Within DD-RSH-CAM, gallium aluminum arsenide (Ga2AlAs3) (C222) is found to have a theoretical band-gap energy of 1.8 eV.